First-principles data

DFT (r2SCAN) predicts that a (1 0 2)-oriented GdBi2O4I surface [P4/mmm, #123] (terminated by O over O and GdBi2I, from the bulk band edges) has an ionization potential of 5.80 eV.
hybrid DFT (HSE06) gives a (0 1 0)-oriented farringtonite Mg3(PO4)2 surface [P21/c, #14] (terminated by a half layer of Mg over O, from the bulk band edges) an ionization potential of 7.68 eV.
hybrid DFT (HSE06) gives the (0 1 0) face of MgZn7O8 (magnesium zinc oxide) [Cm, #8] (terminated by MgZn3O4 over Zn4O4, from the bulk band edges) an ionization potential of 6.74 eV.
hybrid DFT (HSE06) gives the (0 1 1) face of NaAg3O2 (sodium silver oxide) [Ibam, #72] (terminated by a half layer of Na over O, from the bulk band edges) an ionization potential of 4.38 eV.
hybrid DFT (HSE06) gives the (1 1 0) face of NiV2O6 (nickel vanadium oxide) [P-1, #2] (terminated by O over a half layer of O, O, V and V2O2, from the bulk band edges) an ionization potential of 9.13 eV.
hybrid DFT (HSE06) gives a (0 1 0)-oriented C8H8Br2CoN2S2 surface [C2/c, #15] (terminated by 2 Br over 4 H, from the bulk band edges) an ionization potential of 6.93 eV.
hybrid DFT (HSE06) gives the (0001) face of BaNi4O8 (barium nickel oxide) [R-3m, #166] (terminated by a half layer of Ba over 4 O, from the bulk band edges) an ionization potential of 3.00 eV.
hybrid DFT (HSE06) gives a (31-42)-oriented Sr3Y(BO3)3 surface [R-3, #148] (terminated by O over O, O and BO, from the bulk band edges) an ionization potential of 6.53 eV.
DFT (r2SCAN) predicts that the (0 1 1) face of CaMgB14 (calcium magnesium boride) [Imma, #74] (terminated by CaB2 over 2 B, from the bulk band edges) has an ionization potential of 4.85 eV.
DFT (r2SCAN) predicts that the (3 0 1) face of Ag2PdF4 (silver palladium fluoride) [I4/mmm, #139] (terminated by AgF2 over Pd, from the bulk band edges) has an ionization potential of 6.28 eV.
hybrid DFT (HSE06) gives the (1 1 1) face of Sc2Ti2O7 (scandium titanium oxide) [C2/m, #12] (terminated by O over O and Sc, from the bulk band edges) an ionization potential of 7.80 eV.
r2SCAN+rVV10 gives a (0 1 0)-oriented C7H3AgN2O6 surface [P21/c, #14] (terminated by O over ON, from the bulk band edges) an ionization potential of 6.28 eV.
hybrid DFT (HSE06) gives the (10-10) surface of Mg2Mo3O8 [P63mc] (ending in half a plane of O over O, from the bulk band edges) an ionization potential of 7.13 eV.
DFT (r2SCAN) predicts that a (0 0 1)-oriented PrAl3(BO3)4 surface [C2/c, #15] (terminated by O over O and B, from the bulk band edges) (remark: 4f levels left out) has an ionization potential of 7.39 eV.
DFT (r2SCAN) gives a (1 0 -1)-oriented Na2Ba2B10O17(OH)2 surface [C2, #5] (terminated by OH (out of BOH) over O, BaBO2, B, B (out of BOH) and BO2, from the bulk band edges) an ionization potential of 6.48 eV.
hybrid DFT (HSE06) gives a (1 1 0)-oriented Ba2MgSi2O7 surface [C2/c, #15] (terminated by O over O and Si, from the bulk band edges) an ionization potential of 7.21 eV.